First-principles data

When face-centered cubic cobalt metal (110) (slab thickness = 10.0 Å) is calculated with PBE, the specific surface energy is 2.44 J m⁻². When Co (Fm-3m) is measured, the mean surface energy is 2.282 J/m² (high temperature, near melting point).
We ran r2SCAN on nickel disilicide (110) (space group Fm-3m) (slab thickness = 11.4 Å) and found that its specific surface energy is 1.22 J m⁻².
We ran PBE+D3 on alpha-cristobalite gallium(III) phosphate (110) (slab thickness = 9.9 Å) (remark: doubtful: it includes the strain energy of another functional's geometry) and found that its specific surface energy is 0.93 J m⁻².
When Ge2NiRu (001) (space group P21/m) (slab thickness = 18.9 Å) is calculated with PET-OMat-S (machine-learned potential), the specific surface energy is 1.44 J m⁻².
When the (001) surface of MnVO4 (space group P21/c) (9.8 Å film) is calculated with PBE, the specific surface energy is 0.81 J m⁻².
When AlAsGa2Sb2 (11-20) (space group P3m1) (slab thickness = 4.2 Å) is calculated with SCAN (remark: doubtful: it includes the strain energy of another functional's geometry), the specific surface energy is 0.50 J m⁻².
We ran PBE on aluminium orthophosphate (001) (space group P21) (slab thickness = 4.5 Å) and found that its specific surface energy is 0.45 J m⁻².
We ran PW91 on MnP-type palladium monosilicide (010) (slab thickness = 6.8 Å) (remark: doubtful: it includes the strain energy of another functional's geometry) and found that its specific surface energy is 1.33 J m⁻².
We ran PBEsol on niobium(IV) sulfide (001) (space group I41/amd) (slab thickness = 11.9 Å) and found that its specific surface energy is 0.61 J m⁻².
When N3Nb2Ta (010) (space group Amm2) (slab thickness = 5.9 Å) is calculated with rev-vdW-DF2 (remark: doubtful: it includes the strain energy of another functional's geometry), the specific surface energy is 3.33 J m⁻².
When Co2Fe (11-20) (space group P-3m1) (slab thickness = 6.2 Å) is calculated with LDA (remark: doubtful: it includes the strain energy of another functional's geometry), the specific surface energy is 3.12 J m⁻².
We ran SevenNet-l3i5 (machine-learned potential) on the (010) surface of HfZrO4 (space group Pmmn) (3.6 Å film) and found that its specific surface energy is 0.81 J m⁻².